{"compound": "intermetallic VFe2Pt9", "space_group": "#123", "method": "r²SCAN", "density of states within about 0.4 eV of the Fermi energy [states/eV per atom]": 0.785, "spin polarization P close to the Fermi level [%]": -5.79, "highest spin magnetic moment among all atomic sites [μ_B]": 3.635}
{"compound": "intermetallic ScHfZnIn", "space_group": "#99", "method": "PBEsol", "density of states within about 0.4 eV of the Fermi energy [states/eV per atom]": 0.748}
{"compound": "intermetallic Y4Ir2Pd", "space_group": "#166", "system": "Lu at the Y position (Lu_Y) (7-fold site), 1-in-16 replacement", "method": "TM", "density of states within about 0.4 eV of the Fermi energy [states/eV per atom]": 0.517}
{"compound": "MoP2", "space_group": "Cmc21", "system": "Ag substituting for Mo, 25% Ag", "method": "WC", "density of states within about 0.4 eV of the Fermi energy [states/eV per atom]": 0.332}
{"compound": "intermetallic La2Pd3InSn4", "space_group": "#115", "system": "neutral In interstitial (In_i), 30-site supercell", "method": "r²SCAN+SOC", "density of states within about 0.4 eV of the Fermi energy [states/eV per atom]": 0.397}
{"compound": "TiMoSi", "space_group": "Pnma", "system": "neutral N interstitial, 24-atom cell", "method": "PBEsol", "density of states within about 0.4 eV of the Fermi energy [states/eV per atom]": 0.558}
{"compound": "Ir2CoGa4", "space_group": "R-3m", "system": "Rh substituting for Ir, 1 in 8", "method": "GAM", "density of states within about 0.4 eV of the Fermi energy [states/eV per atom]": 0.574}
{"compound": "intermetallic Ti2Sn", "space_group": "#139", "method": "r²SCAN+D3(BJ)", "density of states within about 0.4 eV of the Fermi energy [states/eV per atom]": 0.914}
{"compound": "SrMn2SiGe", "space_group": "Cmcm", "method": "HSE06", "density of states within about 0.4 eV of the Fermi energy [states/eV per atom]": 0.298, "spin polarization P close to the Fermi level [%]": -23.50, "highest spin magnetic moment among all atomic sites [μ_B]": 4.297, "mixing enthalpy with respect to I4/mmm SrMn2Ge2 and I4/mmm SrMn2Si2 [meV/atom]": 1.353}
{"compound": "Sr2N2I", "space_group": "#15", "system": "O at the N position (O_N), 1-in-12 replacement", "method": "r²SCAN+D3(BJ)", "density of states within about 0.4 eV of the Fermi energy [states/eV per atom]": 0.365}
{"compound": "Si4C3Ge", "space_group": "#31", "system": "neutral Si-site vacancy (V_Si) (next to 3 C and 1 Ge), 32-site supercell", "method": "PBEsol", "density of states within about 0.4 eV of the Fermi energy [states/eV per atom]": 0.107}
{"compound": "Y8C3NS4", "space_group": "R-3m", "system": "P substituting for S (site 2 of 2), 1 in 8", "method": "PBEsol", "density of states within about 0.4 eV of the Fermi energy [states/eV per atom]": 0.114}
{"compound": "intermetallic MgScCu2", "space_group": "#123", "method": "TASK", "density of states within about 0.4 eV of the Fermi energy [states/eV per atom]": 0.450}
{"compound": "intermetallic YHf2Zn6", "space_group": "#191", "method": "rSCAN", "remark": "doubtful: the average over energy may be far from the value at the Fermi level itself, and can even change the other way", "density of states within about 0.4 eV of the Fermi energy [states/eV per atom]": 0.564}
{"compound": "VGe2 (vanadium germanide)", "space_group": "#139", "method": "LDA", "density of states within about 0.4 eV of the Fermi energy [states/eV per atom]": 0.493}
{"compound": "In5CP4", "space_group": "I4/m", "method": "vdW-DF-cx", "density of states within about 0.4 eV of the Fermi energy [states/eV per atom]": 0.513}
{"compound": "MgRhCoSi", "space_group": "F-43m", "system": "neutral Mg-on-Co antisite, 32-atom cell", "method": "r²SCAN", "density of states within about 0.4 eV of the Fermi energy [states/eV per atom]": 0.401}
{"compound": "LaScC (lanthanum scandium carbide)", "space_group": "#59", "system": "neutral Sc interstitial (Sc_i), 36-site supercell", "method": "r²SCAN+SOC", "density of states within about 0.4 eV of the Fermi energy [states/eV per atom]": 0.743}
{"compound": "Hf2Ta2S5Se3", "space_group": "#156", "system": "neutral Se-site vacancy (V_Se) (site 1 of 3), 36-site supercell", "method": "HSE06+D3(BJ)", "remark": "doubtful: the cell's symmetry or starting geometry may have kept it from a lower structure", "density of states within about 0.4 eV of the Fermi energy [states/eV per atom]": 0.405}
{"compound": "InGa4P2Sb3", "space_group": "#8", "system": "Sn at the Sb position (Sn_Sb) (next to 2 Ga and 2 In), 1-in-9 replacement", "method": "r²SCAN", "density of states within about 0.4 eV of the Fermi energy [states/eV per atom]": 0.064}
{"compound": "Zr8C2SO", "space_group": "#12", "method": "SCAN", "density of states within about 0.4 eV of the Fermi energy [states/eV per atom]": 0.703}
{"compound": "intermetallic TaTiNb16", "space_group": "#12", "method": "PBEsol", "density of states within about 0.4 eV of the Fermi energy [states/eV per atom]": 1.426, "mixing enthalpy with respect to I4/mmm TaNb8 and I4/mmm TiNb8 [meV/atom]": -0.640}
{"compound": "L21 Rh2NiSn", "system": "Pt at the Ni position (Pt_Ni), 1-in-8 replacement", "method": "PBEsol", "density of states within about 0.4 eV of the Fermi energy [states/eV per atom]": 1.190, "spin polarization P close to the Fermi level [%]": -40.95, "total spin moment per cell [μ_B]": 7.566, "highest spin magnetic moment among all atomic sites [μ_B]": 0.746}
{"compound": "MoFe4", "space_group": "I4/m", "system": "neutral Fe vacancy, 25-atom cell", "method": "PBEsol", "density of states within about 0.4 eV of the Fermi energy [states/eV per atom]": 0.892, "spin polarization P close to the Fermi level [%]": 0.42, "total spin moment per cell [μ_B]": 37.61, "highest spin magnetic moment among all atomic sites [μ_B]": 2.226}